Calculations on Ta2MoN3 (Pmc21) with GGA-PBEsol yield a density of electronic states g(E) within roughly 0.4 eV on either side of the Fermi level of 0.410 states/eV per atom, a polycrystalline shear modulus in the Voigt-Reuss-Hill approximation of 134.9 GPa, a Young's modulus (Voigt–Reuss–Hill average) of 354.9 GPa, a Hill-averaged Poisson ratio of 0.316, a longitudinal wave velocity of the polycrystalline aggregate of 6.319 km/s and a S-wave velocity of the polycrystalline material of 3.278 km/s.
Calculations on a Ga atom occupying an Al lattice site (Ga_Al) (site 3 of 4) in Al₇Ti₃ (P1̄) (1 of 21 replaced) with HSEsol yield a density of electronic states g(E) within roughly 0.4 eV on either side of the Fermi level of 0.340 states/eV per atom.
With GGA-PBEsol, we obtain for a neutral H interstitial defect (Hᵢ) in Co₂MnMo (P4/mmm) (32-atom supercell) a density of electronic states g(E) within roughly 0.4 eV on either side of the Fermi level of 0.842 states/eV per atom, a spin polarization near EF of -0.86 % and a largest atomic spin magnetic moment of 1.385 μB.
Calculations on Cd substituting for Ca in Sr2CaCu2 (P4/mbm) (1 in 6) with r²SCAN+SOC yield a density of electronic states g(E) within roughly 0.4 eV on either side of the Fermi level of 0.619 states/eV per atom.
With r²SCAN+SOC, we obtain for Lu substituting for Sc in ScTi3 (P63/mmc) (1 in 6) a density of electronic states g(E) within roughly 0.4 eV on either side of the Fermi level of 1.140 states/eV per atom.
With GGA-PBEsol, we obtain for a Si atom occupying an Al lattice site (Si_Al) in kappa-AlCCo₃ (25% Si-doped) a density of electronic states g(E) within roughly 0.4 eV on either side of the Fermi level of 0.698 states/eV per atom.
Calculations on a neutral W vacancy (V_W) (site 2 of 3) in MoNbW₆ (P4/mmm) (32-atom supercell) with GGA-PBEsol yield a density of electronic states g(E) within roughly 0.4 eV on either side of the Fermi level of 0.520 states/eV per atom.
Calculations on a Ta atom occupying a Zr lattice site (Ta_Zr) (7-fold site) in Ge₄Zr₅ (P6₃/mcm) (1 of 20 replaced) with r²SCAN yield a density of electronic states g(E) within roughly 0.4 eV on either side of the Fermi level of 0.439 states/eV per atom.
With r²SCAN, we obtain for an Ag atom occupying an In lattice site (Ag_In) (site 1 of 4) in In₅Rh (Pmma) (1 of 20 replaced) a density of electronic states g(E) within roughly 0.4 eV on either side of the Fermi level of 0.364 states/eV per atom.
Calculations on a neutral Rh vacancy (V_Rh) in CuRh₃Y₂ (R3̄m) (24-atom supercell) with HSE12 yield a density of electronic states g(E) within roughly 0.4 eV on either side of the Fermi level of 0.466 states/eV per atom.
With vdW-DF2, we obtain for a neutral Zr vacancy in ZrZnGa2 (P4/mmm) (32-atom cell) a density of electronic states g(E) within roughly 0.4 eV on either side of the Fermi level of 0.327 states/eV per atom.
With HISS, we obtain for a neutral F vacancy (site 2 of 2) in RbPd2F5 (Imma) (32-atom cell) a density of electronic states g(E) within roughly 0.4 eV on either side of the Fermi level of 0.132 states/eV per atom.
With r²SCAN+SOC, we obtain for BaPt₂Zn₂ (I4/mmm) a density of electronic states g(E) within roughly 0.4 eV on either side of the Fermi level of 0.369 states/eV per atom.
With HSE, we obtain for LaRh2O6 (P-31m) a density of electronic states g(E) within roughly 0.4 eV on either side of the Fermi level of 0.184 states/eV per atom, a spin polarization near EF of -99.71 % and a largest atomic spin magnetic moment of 0.784 μB.
Calculations on tetragonal IrTi with HSE12 yield a density of electronic states g(E) within roughly 0.4 eV on either side of the Fermi level of 0.529 states/eV per atom.
Calculations on a neutral Ag vacancy (V_Ag) (next to 6 Ag, 5 Au and 1 Pt) in Ag₄Au₃Pt (P1̄) (32-atom supercell) with GGA-PBEsol yield a density of electronic states g(E) within roughly 0.4 eV on either side of the Fermi level of 0.341 states/eV per atom.
Calculations on a Cd atom occupying an Ir lattice site (Cd_Ir) (site 1 of 2) in FeIr₃ (P4/mmm) (1 of 24 replaced) with GGA-PBEsol yield a density of electronic states g(E) within roughly 0.4 eV on either side of the Fermi level of 1.053 states/eV per atom, a M_tot per cell of 0.001 μB and a largest atomic spin magnetic moment of 2.438 μB.
With r²SCAN+rVV10, we obtain for a Ni atom occupying a Co lattice site (Ni_Co) in CoFeSi (P6̄2m) (1 of 9 replaced) a density of electronic states g(E) within roughly 0.4 eV on either side of the Fermi level of 0.508 states/eV per atom, a spin polarization near EF of -59.98 %, a M_tot per cell of 27.12 μB and a largest atomic spin magnetic moment of 2.614 μB.
Calculations on a Cu atom occupying a Mo lattice site (Cu_Mo) in A15 Mo₃Sn (1 of 24 replaced) with GGA-PBEsol yield a density of electronic states g(E) within roughly 0.4 eV on either side of the Fermi level of 0.601 states/eV per atom.
With GGA-PBEsol, we obtain for AsBi₂La₄N₂ (C2/m) a density of electronic states g(E) within roughly 0.4 eV on either side of the Fermi level of 0.340 states/eV per atom.
Calculations on Ca₁₀Hg₅In (Cmmm) (closely spaced dopants) with GGA-PBEsol yield a density of electronic states g(E) within roughly 0.4 eV on either side of the Fermi level of 0.912 states/eV per atom and a pair interaction energy (negative = attractive) of -0.042 eV.
Calculations on As substituting for Sn in La5AuSn2 (Pbam) (1 in 8) with r²SCAN yield a density of electronic states g(E) within roughly 0.4 eV on either side of the Fermi level of 0.921 states/eV per atom.
Calculations on a neutral Ti interstitial in Ti4Zr2C5 (R-3m) (33-atom cell) with HSE yield a density of electronic states g(E) within roughly 0.4 eV on either side of the Fermi level of 0.391 states/eV per atom.
Calculations on Ag₃InMg₂ (Cmmm) with DFT-LDA yield a density of electronic states g(E) within roughly 0.4 eV on either side of the Fermi level of 0.229 states/eV per atom.